Computed values

| Crystal | Space group | Case | Functional | Voronoi spin population of the atom [electrons] | s-orbital spin population in the atom's PAW sphere [electrons] | PAW-sphere p spin population of the atom [electrons] | d contribution to the site's PAW-sphere spin magnetisation [electrons] |
|---|---|---|---|---|---|---|---|
| β-silicon nitride | P63/m | Tc_Si, charge -2, spin 1/2, about C1 symmetry, nucleus: Si with 4 N at 1.65 to 1.76 Å, 3.03 Å from the atom with the most spin | DFT-HSE06 | 0.015 | 0.004 | 0.003 | 0.003 |